Computed values

- MoFeCo3 (space group P1, No. 1): DFT (PBEsol) (remark: doubtful: it relaxed to a cell whose proportions differ from the given one's by over 8%) density of states N(E) averaged over approximately EF ± 0.4 eV 1.288 states/eV per atom, near-EF spin polarization -16.33 %, G_Hill 102.0 GPa, Young's modulus (Voigt–Reuss–Hill average) 266.8 GPa, max. atomic spin moment ms 2.125 Bohr magnetons, enthalpy of mixing ΔH_mix from the I4/m end members MoFe4 and MoCo4 54.76 meV/atom